First-principles data

We ran PBEsol+D3(BJ) on Mg3O2Se (Immm) (remark: doubtful) and found that its hole mass (harmonic mean over directions) is 0.433 m_e. When HfZr2NiRu2 (I4mm) is calculated with SevenNet-l3i5 (machine-learned potential), the formation energy is -0.58 eV per atom. When ordered W$_{0.5}$Mo$_{0.5}$Ru (P4/mmm, no. 123) is calculated with PBEsol (remark: without LO-TO splitting), the highest zone-center phonon frequency is 218 cm⁻¹. When In$_5$BAs$_2$Sb$_4$ (P3m1, no. 156) is calculated with r²SCAN, the lowest optical phonon at the zone centre (negative if imaginary) is 16.67 cm⁻¹. We ran PET-OMAD-S (machine-learned potential) on ordered Cd$_{0.8}$Zn$_{0.2}$S (I$\bar{4}$m2, no. 119) (remark: without LO-TO splitting) and found that its highest zone-center phonon frequency is 301 cm⁻¹. We ran SevenNet-l3i5 (machine-learned potential) on Sr$_2$SiO$_4$ (I4/mmm, no. 139) and found that its elastic constant C44 is 67.97 GPa, its Poisson's ratio (Hill average) is 0.268, its longitudinal speed of sound in a polycrystal is 6.633 km/s, its transverse speed of sound in a polycrystal is 3.734 km/s and its elastic Debye temperature is 534.8 K. When chalcopyrite MgGeP$_2$ (+2.4% uniaxial deformation along [001], cell otherwise fixed) is calculated with HSE06, the calculated smallest direct gap is 2.292 eV. Experimentally, unstrained MgGeP2 (sphalerite, F-43m) has a band gap of 2.0 eV. We ran PBE0-1/3 on CuAu-ordered InGaSb2 (P-4m2) and found that its calculated smallest direct gap is 1.328 eV. Measurements on Ga0.5In0.5Sb (alloy, F-43m) find a band gap of 0.34 eV. We ran PET-OMat-S (machine-learned potential) on Ti$_6$HfAl (P$\bar{6}$m2, no. 187) (biaxially strained by +1% in the (0001) plane, cell otherwise fixed) and found that its lowest optical phonon at the zone centre (negative if imaginary) is 40.14 cm⁻¹. We ran rVV10 on AuNO$_2$F$_6$ (P2/m, no. 10) (at 1.5 GPa) and found that its volume is 12.4 Å³ per atom. When Mg$_3$Au$_2$Cu (Cmmm, no. 65) is calculated with r²SCAN (remark: without LO-TO splitting), the highest zone-center phonon frequency is 288 cm⁻¹. When AgCdBi (C2/m, no. 12) is calculated with r²SCAN, the lowest optical phonon at the zone centre (negative if imaginary) is 29.50 cm⁻¹. We ran MN12-SX on SrO (P6$_3$/mmc, no. 194) and found that its calculated smallest direct gap is 4.167 eV. Experiment gives SrO (phase not stated) a smallest direct gap of 5.79 eV (2 K, at X). We ran r²SCAN on TiTaAlN (P$\bar{6}$m2, no. 187) and found that its density of states within about 0.2 eV of the Fermi level is 0.384 states/eV per atom. We ran PBEsol on YHfAs (P4/nmm, no. 129) (remark: without LO-TO splitting) and found that its highest zone-center phonon frequency is 201 cm⁻¹. When La2O2Te (I4/mmm) (+0.75% uniaxial strain along [110]) is calculated with PBEsol (remark: without LO-TO splitting), the highest zone-center phonon frequency is 421 cm⁻¹.